Computed values

With rev-vdW-DF2, we obtain for Ni(cyclo[CCHCHCHCH])(NO) adsorbed on Ni-terminated δ-Ni2Si(100) (axes b < a < c) precovered with 15.3 Si per nm² (A = 1.05 nm²) (remark: the surface itself rearranges; an adsorbed state may be short-lived) a Ni–N bond distance in the adsorbate of 1.92 Å and a N–O bond distance in the adsorbate of 1.45 Å.